Relaxed structures from a DFT study of Ta on Si's site at the 30° Shockley partial in Si (Fd-3m)

They can include metastable forms and reference structures, such as a clean host or a free molecule. Learned potentials proposed many of the starting structures, and made any amorphous part.

The defect in the dipole's cell (Si575Ta, net moment 1 μB), relaxed in r2SCAN:
576
Lattice="20.5541 -18.8822 0.9265 19.5229 18.8822 -0.7957 0 0 15.3992" pbc="T T T"
Si 11.994 9.022 -0.31
Si 27.566 9.828 -0.272
Si 25.378 6.681 -0.179
Si 25.359 9.028 -0.188
Si 14.233 9.805 -0.198
Si 14.259 12.173 -0.178
Si 16.551 3.53 -0.082
Si 23.224 3.533 -0.072
Si 16.5 5.886 -0.148
Si 23.171 5.886 -0.125
Si 18.725 6.667 -0.122
Si 18.706 9.023 -0.137
Si 20.929 9.807 -0.135
Si 20.938 12.164 -0.107
Si 16.501 12.951 -0.116
Si 23.157 12.952 -0.135
Si 23.192 15.307 -0.069
Si 21.018 2.741 -0.044
Si 16.559 15.31 -0.045
Si 18.8 16.106 -0.021
Si 12.38 -0.411 0.142
Si 18.917 -0.398 0.084
Si 14.553 0.387 0.07
Si 21.122 0.387 0.064
Si 12.423 -2.778 0.266
Si 25.754 -2.753 0.274
Si 28.085 -6.683 0.423
Si 10.288 -6.033 0.431
Si 10.284 -3.725 0.434
Si 30.372 -3.574 0.547
Si 8.048 -6.723 0.55
Si 30.343 -5.93 0.564
Si 5.876 -2.772 0.667
Si 32.612 -2.742 0.843
Si 5.951 -0.392 0.845
Si 3.787 0.409 0.935
Si 39.543 -0.408 1.056
Si 37.349 0.396 1.102
Si 4.061 2.763 1.16
Si 6.33 3.526 1.244
Si 32.803 -0.386 1.257
Si 6.374 5.889 1.322
Si 33.107 3.608 1.419
Si 33.129 5.947 1.469
Si 8.624 6.638 1.525
Si 30.899 2.867 1.627
Si 28.697 6.719 1.595
Si 28.687 9.058 1.622
Si 10.884 9.801 1.606
Si 9.186 -0.624 1.715
Si 10.95 2.692 1.683
Si 13.137 5.875 1.686
Si 26.493 5.922 1.743
Si 15.358 9.026 1.74
Si 24.25 9.805 1.747
Si 13.174 3.513 1.766
Si 26.527 3.577 1.8
Si 19.841 5.881 1.813
Si 15.368 6.664 1.762
Si 22.057 6.666 1.8
Si 22.036 9.019 1.787
Si 17.589 9.807 1.785
Si 17.607 12.167 1.812
Si 24.252 12.153 1.772
Si 19.836 12.953 1.827
Si 28.817 -0.396 1.931
Si 17.679 2.743 1.866
Si 24.339 2.749 1.857
Si 19.896 3.526 1.871
Si 19.887 15.31 1.897
Si 22.112 16.108 1.879
Si 15.598 -0.401 2.044
Si 22.246 -0.403 1.996
Si 11.247 0.366 2.038
Si 17.803 0.39 2.007
Si 24.44 0.392 1.971
Si 17.959 -16.118 2.084
Si 20.185 -15.321 2.071
Si 20.236 -12.964 2.146
Si 20.176 -3.538 2.119
Si 15.727 -2.754 2.13
Si 22.392 -2.755 2.129
Si 15.818 -12.158 2.196
Si 22.466 -12.181 2.167
Si 15.819 -9.809 2.225
Si 22.483 -9.822 2.199
Si 18.035 -9.027 2.191
Si 24.716 -9.045 2.25
Si 18.013 -6.675 2.181
Si 24.705 -6.683 2.231
Si 13.571 -5.905 2.24
Si 20.23 -5.892 2.174
Si 13.528 -3.552 2.192
Si 26.898 -3.537 2.237
Si 30.874 0.608 2.24
Si 11.386 -9.062 2.342
Si 26.937 -5.9 2.315
Si 9.169 -2.883 2.325
Si 29.124 -2.723 2.323
Si 29.2 -9.865 2.415
Si 11.375 -6.724 2.367
Si 31.468 -6.713 2.509
Si 6.941 -5.953 2.494
Si 6.96 -3.615 2.542
Si 33.706 -5.92 2.671
Si 33.758 -3.554 2.747
Si 7.255 0.364 2.695
Si 36.02 -2.779 2.818
Si 2.716 -0.406 2.852
Si 0.526 0.399 2.899
Si 36.284 -0.421 3.023
Si 34.117 0.38 3.103
Si 7.476 2.704 3.152
Si 34.194 2.762 3.291
Si 32.024 6.718 3.413
Si 9.747 3.428 3.54
Si 29.786 3.717 3.518
Si 9.752 5.818 3.485
Si 29.784 6.027 3.53
Si 11.991 6.632 3.591
Si 12 9.007 3.554
Si 27.579 9.818 3.575
Si 14.319 2.734 3.733
Si 27.649 2.767 3.703
Si 16.495 5.881 3.704
Si 23.178 5.887 3.724
Si 18.72 6.664 3.73
Si 25.384 6.691 3.675
Si 18.706 9.022 3.712
Si 25.363 9.038 3.665
Si 14.234 9.804 3.657
Si 20.929 9.808 3.715
Si 14.259 12.173 3.682
Si 20.944 12.166 3.741
Si 16.499 12.95 3.742
Si 23.165 12.955 3.713
Si 27.693 0.393 3.839
Si 21.021 2.743 3.807
Si 16.544 3.524 3.772
Si 23.228 3.532 3.78
Si 16.554 15.309 3.817
Si 23.213 15.312 3.776
Si 18.792 16.105 3.837
Si 18.947 -0.397 3.93
Si 25.519 -0.402 3.926
Si 21.145 0.39 3.916
Si 21.273 -16.116 3.989
Si 16.879 -15.315 4.032
Si 23.515 -15.322 4.018
Si 19.056 -2.75 4.034
Si 12.228 -0.429 4.049
Si 14.442 0.384 3.953
Si 16.914 -12.959 4.103
Si 23.573 -12.963 4.095
Si 19.134 -12.173 4.08
Si 19.143 -9.816 4.112
Si 21.367 -9.035 4.12
Si 21.349 -6.678 4.108
Si 16.902 -5.892 4.107
Si 23.574 -5.9 4.14
Si 16.849 -3.54 4.056
Si 23.523 -3.544 4.077
Si 12.417 -2.774 4.123
Si 25.743 -2.749 4.122
Si 25.816 -12.19 4.164
Si 12.507 -9.832 4.237
Si 25.842 -9.823 4.188
Si 14.712 -9.028 4.16
Si 14.692 -6.679 4.154
Si 28.083 -9.046 4.309
Si 28.092 -6.666 4.266
Si 10.244 -5.912 4.288
Si 10.225 -3.552 4.298
Si 30.344 -3.46 4.309
Si 8.044 -6.72 4.401
Si 30.332 -5.851 4.367
Si 5.917 -2.79 4.51
Si 6.13 -0.429 4.633
Si 32.631 -2.739 4.658
Si 3.922 0.392 4.739
Si 30.929 0.608 4.703
Si 39.499 -0.408 4.943
Si 32.985 -0.405 5.002
Si 37.309 0.397 4.999
Si 4.081 2.756 4.999
Si 6.345 3.518 5.077
Si 33.131 3.614 5.237
Si 6.384 5.886 5.163
Si 30.93 2.867 5.345
Si 33.138 5.952 5.312
Si 8.63 6.643 5.369
Si 10.875 9.837 5.441
Si 10.922 2.677 5.549
Si 13.13 5.859 5.545
Si 28.69 6.735 5.488
Si 28.684 9.069 5.493
Si 13.16 3.494 5.623
Si 26.539 3.548 5.63
Si 26.497 5.903 5.587
Si 15.362 6.656 5.615
Si 22.059 6.666 5.649
Si 15.358 9.019 5.591
Si 22.035 9.019 5.636
Si 17.59 9.803 5.636
Si 24.248 9.808 5.598
Si 24.247 12.154 5.627
Si 28.986 -0.359 5.692
Si 17.684 2.744 5.715
Si 24.342 2.747 5.71
Si 19.899 3.528 5.721
Si 19.843 5.882 5.662
Si 17.613 12.162 5.662
Si 19.841 12.952 5.675
Si 19.896 15.309 5.742
Si 22.123 16.109 5.721
Si 17.828 0.392 5.836
Si 24.441 0.393 5.846
Si 17.954 -16.115 5.942
Si 20.181 -15.317 5.928
Si 15.632 -0.401 5.854
Si 22.247 -0.402 5.865
Si 20.235 -12.96 5.999
Si 15.825 -12.153 6.041
Si 22.465 -12.173 6.019
Si 22.486 -9.814 6.049
Si 18.038 -9.025 6.042
Si 18.014 -6.672 6.034
Si 20.231 -5.891 6.027
Si 13.535 -3.555 6.041
Si 20.177 -3.536 5.972
Si 15.733 -2.755 5.973
Si 22.393 -2.754 5.983
Si 11.09 0.347 5.989
Si 15.822 -9.805 6.075
Si 24.72 -9.034 6.101
Si 24.716 -6.67 6.08
Si 13.576 -5.907 6.083
Si 26.92 -3.511 6.08
Si 11.387 -9.064 6.166
Si 11.379 -6.728 6.168
Si 26.951 -5.88 6.159
Si 29.156 -2.69 6.155
Si 29.202 -9.856 6.26
Si 31.446 -6.661 6.334
Si 6.934 -5.955 6.349
Si 9.143 -2.872 6.304
Si 6.942 -3.619 6.421
Si 33.694 -5.904 6.522
Si 33.735 -3.536 6.6
Si 7.09 0.394 6.649
Si 35.998 -2.769 6.672
Si 2.778 -0.404 6.651
Si 0.586 0.4 6.712
Si 36.177 -0.404 6.908
Si 9.14 -0.621 6.96
Si 33.981 0.424 6.995
Si 7.447 2.723 7.021
Si 34.163 2.787 7.146
Si 29.838 3.574 7.334
Si 9.745 5.827 7.337
Si 32.029 6.723 7.259
Si 9.731 3.439 7.395
Si 29.824 5.928 7.364
Si 11.984 6.645 7.436
Si 11.992 9.026 7.391
Si 27.565 9.832 7.426
Si 27.658 2.771 7.547
Si 25.38 6.68 7.515
Si 25.36 9.027 7.509
Si 14.232 9.807 7.502
Si 14.258 12.175 7.523
Si 27.845 0.423 7.628
Si 14.332 2.732 7.58
Si 16.551 3.53 7.62
Si 23.229 3.53 7.631
Si 16.5 5.886 7.554
Si 23.173 5.884 7.575
Si 18.725 6.667 7.58
Si 18.707 9.023 7.564
Si 20.929 9.808 7.566
Si 20.939 12.164 7.594
Si 16.5 12.951 7.585
Si 23.157 12.954 7.567
Si 23.192 15.309 7.633
Si 25.636 -0.39 7.743
Si 21.021 2.74 7.658
Si 16.559 15.311 7.656
Si 18.801 16.107 7.68
Si 21.287 -16.115 7.833
Si 12.379 -0.412 7.843
Si 18.924 -0.397 7.791
Si 14.551 0.386 7.773
Si 21.132 0.387 7.777
Si 16.864 -15.314 7.886
Si 23.528 -15.323 7.859
Si 23.58 -12.963 7.938
Si 19.132 -12.171 7.932
Si 16.845 -3.536 7.908
Si 23.537 -3.533 7.925
Si 19.054 -2.75 7.887
Si 16.91 -12.956 7.954
Si 25.823 -12.193 8.008
Si 19.147 -9.814 7.962
Si 25.845 -9.824 8.035
Si 14.708 -9.029 8.01
Si 21.371 -9.03 7.971
Si 14.684 -6.68 8.006
Si 21.357 -6.673 7.957
Si 16.895 -5.889 7.958
Si 23.584 -5.891 7.988
Si 12.423 -2.779 7.966
Si 25.763 -2.741 7.968
Si 12.494 -9.814 8.087
Si 28.09 -6.659 8.115
Si 10.288 -6.033 8.131
Si 10.284 -3.725 8.134
Si 28.084 -9.041 8.157
Si 8.047 -6.721 8.249
Si 30.325 -5.834 8.219
Si 30.33 -3.439 8.168
Si 5.877 -2.772 8.368
Si 32.606 -2.72 8.521
Si 5.95 -0.391 8.546
Si 3.785 0.41 8.637
Si 39.555 -0.407 8.758
Si 37.367 0.399 8.802
Si 32.864 -0.375 8.916
Si 4.062 2.764 8.86
Si 6.331 3.529 8.943
Si 6.375 5.893 9.021
Si 33.123 3.622 9.111
Si 33.139 5.959 9.165
Si 8.625 6.646 9.223
Si 30.905 2.924 9.293
Si 28.697 6.731 9.293
Si 28.687 9.066 9.321
Si 10.875 9.837 9.289
Si 9.184 -0.624 9.416
Si 10.949 2.692 9.383
Si 13.136 5.876 9.385
Si 26.502 5.912 9.427
Si 15.357 9.028 9.44
Si 24.252 9.804 9.445
Si 13.174 3.513 9.465
Si 26.546 3.564 9.473
Si 19.843 5.881 9.513
Si 15.367 6.666 9.462
Si 22.06 6.665 9.5
Si 22.037 9.018 9.486
Si 17.588 9.809 9.485
Si 17.606 12.169 9.513
Si 24.253 12.152 9.472
Si 19.835 12.954 9.528
Si 28.841 -0.349 9.639
Si 17.681 2.743 9.567
Si 24.356 2.747 9.555
Si 19.898 3.526 9.571
Si 19.885 15.311 9.598
Si 22.111 16.109 9.581
Si 15.599 -0.401 9.745
Si 22.298 -0.396 9.695
Si 11.244 0.366 9.739
Si 17.804 0.39 9.709
Si 24.511 0.393 9.672
Si 17.963 -16.114 9.784
Si 20.188 -15.318 9.771
Si 20.239 -12.961 9.846
Si 20.187 -3.532 9.82
Si 15.728 -2.754 9.831
Si 22.407 -2.75 9.832
Si 30.931 0.651 9.787
Si 22.469 -12.177 9.866
Si 15.826 -12.149 9.894
Si 15.825 -9.802 9.924
Si 22.488 -9.817 9.898
Si 18.04 -9.021 9.89
Si 24.721 -9.037 9.949
Si 18.019 -6.669 9.88
Si 24.713 -6.674 9.93
Si 13.572 -5.903 9.94
Si 20.237 -5.886 9.874
Si 13.529 -3.551 9.892
Si 26.913 -3.518 9.935
Si 11.388 -9.06 10.041
Si 26.945 -5.884 10.012
Si 9.169 -2.883 10.026
Si 29.132 -2.679 10.023
Si 29.2 -9.854 10.11
Si 11.376 -6.723 10.066
Si 31.448 -6.66 10.178
Si 6.941 -5.954 10.195
Si 6.96 -3.616 10.243
Si 33.698 -5.905 10.364
Si 33.743 -3.54 10.437
Si 7.254 0.365 10.395
Si 36.012 -2.774 10.513
Si 2.714 -0.405 10.555
Si 0.523 0.399 10.605
Si 36.294 -0.419 10.718
Si 34.13 0.384 10.795
Si 7.476 2.705 10.851
Si 34.191 2.765 10.993
Si 32.032 6.726 11.112
Si 9.746 3.43 11.238
Si 29.789 3.741 11.203
Si 9.752 5.822 11.181
Si 29.791 6.044 11.225
Si 11.993 9.023 11.239
Si 11.988 6.643 11.283
Si 27.581 9.814 11.278
Si 14.319 2.734 11.431
Si 27.653 2.805 11.395
Si 16.495 5.882 11.403
Si 23.182 5.885 11.422
Si 18.721 6.665 11.429
Si 25.39 6.683 11.364
Si 18.706 9.022 11.411
Si 25.366 9.031 11.359
Si 14.23 9.811 11.353
Si 20.929 9.808 11.414
Si 14.251 12.181 11.377
Si 20.944 12.166 11.44
Si 16.493 12.954 11.441
Si 23.166 12.953 11.413
Si 21.029 2.742 11.504
Si 16.544 3.524 11.47
Si 23.236 3.531 11.475
Si 16.545 15.313 11.515
Si 23.214 15.31 11.476
Si 18.785 16.106 11.536
Si 18.959 -0.396 11.623
Si 25.61 -0.377 11.642
Si 21.163 0.389 11.604
Si 27.81 0.454 11.598
Si 21.272 -16.115 11.69
Si 16.877 -15.313 11.731
Si 23.515 -15.322 11.718
Si 19.061 -2.749 11.732
Si 12.227 -0.429 11.748
Si 14.44 0.384 11.651
Si 16.916 -12.956 11.802
Si 23.573 -12.963 11.794
Si 19.136 -12.171 11.78
Si 19.146 -9.813 11.812
Si 21.37 -9.031 11.819
Si 21.355 -6.672 11.807
Si 16.905 -5.89 11.806
Si 23.582 -5.893 11.84
Si 16.852 -3.538 11.755
Si 23.546 -3.532 11.779
Si 12.416 -2.775 11.823
Si 25.772 -2.733 11.827
Si 25.816 -12.189 11.863
Si 12.511 -9.826 11.936
Si 25.843 -9.822 11.887
Si 14.716 -9.023 11.859
Si 14.695 -6.676 11.853
Si 28.084 -9.042 12.008
Si 28.089 -6.66 11.965
Si 10.245 -5.913 11.989
Si 10.225 -3.552 11.998
Si 30.343 -3.435 12.018
Si 8.045 -6.722 12.103
Si 30.327 -5.837 12.063
Si 5.917 -2.791 12.21
Si 30.978 0.697 12.175
Si 6.13 -0.429 12.333
Si 32.629 -2.734 12.36
Si 3.922 0.392 12.441
Si 39.486 -0.407 12.649
Si 32.968 -0.396 12.69
Si 37.292 0.396 12.708
Si 4.081 2.755 12.699
Si 6.344 3.518 12.776
Si 33.13 3.622 12.941
Si 6.383 5.885 12.862
Si 30.925 2.884 13.033
Si 33.141 5.958 13.014
Si 8.63 6.641 13.068
Si 10.875 9.834 13.135
Si 10.922 2.679 13.247
Si 13.127 5.864 13.238
Si 28.696 6.724 13.194
Si 28.688 9.061 13.197
Si 13.159 3.497 13.319
Si 26.535 3.565 13.327
Si 26.495 5.913 13.289
Si 15.361 6.658 13.312
Si 22.061 6.665 13.345
Si 15.355 9.021 13.287
Si 22.036 9.018 13.334
Si 17.588 9.804 13.333
Si 24.25 9.802 13.295
Si 24.248 12.149 13.326
Si 17.685 2.744 13.412
Si 24.344 2.749 13.411
Si 19.9 3.527 13.416
Si 19.845 5.882 13.359
Si 17.61 12.163 13.358
Si 19.839 12.952 13.373
Si 19.893 15.31 13.439
Si 22.121 16.108 13.42
Si 15.633 -0.401 13.549
Si 17.829 0.392 13.527
Si 24.452 0.394 13.531
Si 17.947 -16.117 13.643
Si 20.176 -15.32 13.628
Si 22.255 -0.4 13.556
Ta 29.205 -0.446 13.56
Si 20.23 -12.964 13.699
Si 15.827 -12.15 13.741
Si 22.46 -12.179 13.719
Si 22.48 -9.822 13.749
Si 18.04 -9.023 13.742
Si 18.016 -6.671 13.734
Si 20.233 -5.889 13.725
Si 13.535 -3.555 13.74
Si 20.181 -3.535 13.67
Si 15.733 -2.755 13.671
Si 22.397 -2.753 13.679
Si 11.091 0.347 13.688
Si 15.824 -9.802 13.774
Si 24.713 -9.048 13.801
Si 24.703 -6.689 13.781
Si 13.576 -5.907 13.783
Si 26.903 -3.547 13.791
Si 11.388 -9.065 13.866
Si 11.379 -6.729 13.868
Si 26.934 -5.91 13.866
Si 29.201 -9.858 13.958
Si 31.445 -6.666 14.031
Si 6.935 -5.957 14.05
Si 9.143 -2.873 14.003
Si 29.185 -2.909 13.989
Si 6.943 -3.62 14.121
Si 33.69 -5.904 14.223
Si 33.732 -3.535 14.303
Si 7.091 0.394 14.347
Si 35.991 -2.766 14.374
Si 2.775 -0.405 14.351
Si 0.581 0.397 14.413
Si 36.134 -0.399 14.615
Si 9.142 -0.621 14.659
Si 33.919 0.423 14.715
Si 7.447 2.723 14.721
Si 34.149 2.784 14.852
Si 9.745 5.826 15.036
Si 32.026 6.718 14.961
Si 9.732 3.439 15.095
Si 29.84 3.533 15.055
Si 29.828 5.9 15.071
Si 11.985 6.643 15.133
Si 14.332 2.734 15.277
Si 27.63 2.82 15.268
Si 27.728 0.484 15.388
Si 21.284 -16.117 15.532
Si 25.567 -0.403 15.468
Si 16.855 -15.319 15.587
Si 23.525 -15.327 15.558
Si 23.576 -12.968 15.638
Si 19.127 -12.176 15.632
Si 16.843 -3.537 15.606
Si 23.529 -3.54 15.625
Si 19.051 -2.751 15.583
Si 16.905 -12.961 15.655
Si 25.82 -12.202 15.708
Si 19.143 -9.818 15.663
Si 25.84 -9.835 15.736
Si 14.706 -9.032 15.71
Si 21.367 -9.035 15.671
Si 14.683 -6.682 15.706
Si 21.351 -6.678 15.657
Si 16.894 -5.891 15.657
Si 23.577 -5.899 15.689
Si 12.492 -9.818 15.787
Si 28.079 -9.059 15.859
